{"compound": "C4H5NO3", "space_group": "P212121", "system": "at 2 GPa", "method": "MS1", "remark": "doubtful", "hole mass (harmonic mean over directions) [m_e]": 6.520}